{"formula": "B diffusion along the coincidence-site-lattice interface between Mo(110) and β-Si3N4(0001)", "case": "15:2 coincidence cell, rotation angle 19.5°, Si3N4 strained by 3.6% and 1.5%", "xc": "GGA-PBEsol", "remark": "the same calculation in r2SCAN missed its lab check; an idealized interface; some host atoms leave their sites in the lowest form", "relative energy of interstitial B, referenced to the most stable B state there [eV]": 0.00}